Simulation summary

Formula & Symmetry & Method & R(450 nm) [%] & R(550 nm) [%] & R(633 nm) [%] & R(650 nm) [%] \\
\hline
Ni2IrSe6 & C2/m & r2SCAN+rVV10 & 48 & 55 & 60 & 60 \\
Hf4FeCo3 & I4/mmm & DFT-r2SCAN & 49 & 47 & 43 & 43 \\
BaPtCu2 & R3m & DFT-r2SCAN & 48 & 47 & 45 & 46 \\
Ta2FeCoRh2Zn2 & P-4m2 & DFT-r2SCAN & 50 & 51 & 51 & 50 \\